Calculated properties

crystal; symmetry; functional; result
NaY3F10; Fm-3m, #225; HSE06 hybrid DFT; "calculated Eg (direct) 8.70 eV; calculated band-gap energy (incl. SOC) 8.70 eV"
Y2Pd2Ag; P4/mbm; r2SCAN meta-GGA; "EFG Vzz (Ag) 9.92 ×10²¹ V/m²; Ag quadrupolar asymmetry parameter ηQ 0.00"
Ag2WTe4O12; C2/c, #15; r2SCAN meta-GGA; non-SOC r2SCAN band gap 2.87 eV
Ni3AuSb8; R-3, #148; r2SCAN meta-GGA; E_form -0.1 eV per atom
RbKThBr6; P-31c, #163; r²SCAN+rVV10; "energy above the convex hull 46 meV atom⁻¹; cohesive energy of the solid 3.86 eV per atom; mass density 3.74 g cm⁻³; DFT+SOC formation energy -1.972 eV per atom"
Cu3MgCo4O12; Im-3, #204; r²SCAN+U; magnetic moment 0.0 μB/atom
ScPaGeO6; P-31c, #163; r2SCAN meta-GGA; "in-plane (ab) hole effective mass 6.5 m₀; mh* (∥ c) 1.4 m₀"
Ta5W4Au; P4/mmm, #123; r2SCAN meta-GGA; "400–700 nm absorption cross section per volume of a sphere in water in the small-particle limit 13 μm²/μm³; 700–1350 nm absorption cross section per volume of a sphere in water in the small-particle limit 4.2 μm²/μm³"
CdMoPoO6; P-421m; r²SCAN+rVV10; "electron effective mass mn* (density of states) 4.6 m₀; conduction band effective density of states Nc at 300 K 2.5e+20 cm⁻³; splitting between the lowest and second-lowest conduction bands 0.00 eV; hole effective mass 2.0 m₀; DOS effective mass m*_DOS (holes) 4.5 m₀; effective density of states in the valence band at 300 K 2.4e+20 cm⁻³"
C24H22CuN4O8; P-1, #2; r²SCAN+rVV10; V/N 10 Å3/atom
aluminium orthovanadate; P63mc, #186; r2SCAN meta-GGA; average electron effective mass 3.90 m₀
Fr2AgBr5; I4mm, #107; r²SCAN+rVV10; "first-neighbor distance r(Ag–Br) 2.52 Å; first-neighbor distance r(Fr–Br) 3.74 Å"